With PBEsol, we obtain for triclinic SnPb₂MgS₄ (No. 2) a computed maximum gap around the Fermi energy of 0.268 eV and a computed HOMO-LUMO gap of 0.268 eV.
With DSH, we obtain for As_Ga in hexagonal GaYO₃ (No. 185) (1 in 6) a computed maximum gap around the Fermi energy of 4.193 eV and a computed HOMO-LUMO gap of 4.193 eV.
With r2SCAN, we obtain for theta-alumina a computed maximum gap around the Fermi energy of 5.552 eV and a computed HOMO-LUMO gap of 5.552 eV. In experiments on Al2O3 (C2/m), the band gap is 7.4 eV (θ).
With SCAN+rVV10, we obtain for tetragonal FeCsF₄ (No. 129) (remark: not the ground state) a computed maximum gap around the Fermi energy of 1.225 eV and a computed HOMO-LUMO gap of 1.225 eV.
Calculations on Tl_Pb (7-fold site) in monoclinic Pb₂Mg₂K₃Cs (No. 6) (25% Tl) with TASK yield a computed maximum gap around the Fermi energy of 0.341 eV and a computed HOMO-LUMO gap of 0.000 eV.
Calculations on Cd3HgZn3S7 (R3m) with B3LYP yield a computed maximum gap around the Fermi energy of 1.946 eV and a computed HOMO-LUMO gap of 1.946 eV.
With SCAN0, we obtain for trigonal ZnCd₂SeTe₂ (No. 156) a computed maximum gap around the Fermi energy of 1.818 eV and a computed HOMO-LUMO gap of 1.818 eV.
With PBEsol, we obtain for NaMgLaTeO6 (P21/m) a computed maximum gap around the Fermi energy of 2.774 eV and a computed HOMO-LUMO gap of 2.774 eV.
With HSE06, we obtain for In_Ga (site 4 of 4) in trigonal Al₂Ga₄P₃Sb₃ (No. 156) (1 in 12) a computed maximum gap around the Fermi energy of 0.346 eV and a computed HOMO-LUMO gap of 0.346 eV.
Calculations on anti-PbCl2-type cesium sulfide with HSE06 yield a computed maximum gap around the Fermi energy of 3.118 eV and a computed HOMO-LUMO gap of 3.118 eV.
With HSE06, we obtain for CsAuF4 (C2/m) a computed maximum gap around the Fermi energy of 4.499 eV and a computed HOMO-LUMO gap of 4.499 eV.
With HSE06, we obtain for a neutral Cu-on-Ag antisite in AgCuAsO4 (I-4) (28-atom cell) a computed maximum gap around the Fermi energy of 1.019 eV, a computed HOMO-LUMO gap of 1.019 eV, a total spin moment m_s of the cell of 4 μB and a max. atomic spin moment m_s of 0.771 μB.